First-principles data

According to PET-MAD-S 1.6 (machine-learned potential), the (010) surface of HfNb11 (Cmmm) (20.9 Å film) has a γ_surf of 2.2 J m-2.

At the r2SCAN meta-GGA level, the (100) face of tetragonal TiNiSi2 (P4/nmm, #129) (t_film = 10.7 Å) shows a γ_surf of 2.2 J m-2.

At the r2SCAN meta-GGA level, the (100) surface of ScRu2P2 (I4/mmm) (4.0 Å film) shows a γ_surf of 2.0 J m-2.

At the rev-vdW-DF2 level, a neutral Pd vacancy (site 3 of 3) in La2Pd4GeAs3 (P-4m2) (30-atom cell, from the pure elements) (remark: doubtful: it includes the strain energy of another functional's geometry) shows a formation enthalpy of 1.1 eV.

At the r2SCAN meta-GGA level, hexagonal Pd6Ge2As (P-62m, #189) shows an enthalpy of formation of -0.5 eV per atom.

According to HSE06 hybrid DFT, Cd substituting for Zn in ScAg2ZnF7 (Imm2) (1 in 4) (remark: doubtful: it includes the strain energy of another functional's geometry) has a substitution energy E_sub of 0.8 eV.

At the HISS level, a neutral Te vacancy (site 2 of 2) in a sheet of Pt3Se4Te2 (27-atom cell) shows a theoretical maximum bandgap in the neighbourhood of the Fermi energy of 0.401 eV and a theoretical HOMO-LUMO gap of 0.401 eV.

According to EAM (force field), trigonal Co3Pd2 (P3m1, #156) has a K0 of 179 GPa.

According to HSE06 hybrid DFT, monoclinic MgSiPAs (Cc, #9) has a theoretical energy gap of 1.9 eV.

At the EAM (force field) level, tetragonal Fe7Co5Ni2 (P4/mmm, #123) shows a K0 of 168 GPa.

According to PET-OMat-S (machine-learned potential), substitutional Pd on the Nb site in A15 Nb3Pt (Pm-3n, #223) (site fraction 1/24) has a substitution energy E_sub of 0.4 eV.

According to r2SCAN meta-GGA, tetragonal WPd5Cu4 (P4/mmm, #123) has a near-Fermi-level density of states (DOS, window half-width ≈ 0.2 eV) of 0.568 states/eV per atom.